Simulation summary

r2SCAN predicts that Al1 Au3 Ca2 Ga4 (P-4m2) has an absorption of a small sphere in water (400 to 700 nm) of 22 μm²/μm³ and an absorption of a small sphere in water (700 to 1350 nm) of 5.7 μm²/μm³.